compound, symmetry, functional, Hill-averaged shear modulus G_H [GPa], Young's modulus E in the Hill approximation [GPa], C11 [GPa], C12 [GPa], C13 [GPa], C33 [GPa]
V2Rh2In, #139, MACE-MPA-0 (machine-learned potential), 53.42, 143.5, 189.5, 128.8, 128.8, 227.9